First-principles data

r2SCAN on HSE06 geometries run on 4H-SiC, magnesium–phosphorus defect pair (Mg_{Si}–P_{Si}), 4H polytype, charge +1, spin 1, on the quasi-cubic site of Si and the quasi-cubic site of Si, about C1 symmetry, nucleus: Si with 4 C at 1.85 to 1.88 Å, 1.85 Å from the atom with the most spin (remark: the isotropic part lacks core polarization) finished: isotropic ²⁹Si hyperfine coupling a = 14.6 MHz, axial ²⁹Si hyperfine coupling b (A∥ = a + 2b) = -0.51 MHz